crystal	case	functional	remark	(+1/0) charge transition level above the VBM of 4H-SiC [eV]
C vacancy close to the SiO$_{2}$/4H-SiC interface, SiO$_{2}$ covering both polar faces of the 4H-SiC	SiO$_{2}$ on silicon-face (0001) 4H-SiC, site in the SiC 1.3 Å away from interface 1, with 4 nearest-neighbour Si	TASK	one site in one model; the defect moves or rebonds away from this site; includes a wider rearrangement of the stack; the same calculation in HSE06 missed its lab check	1.35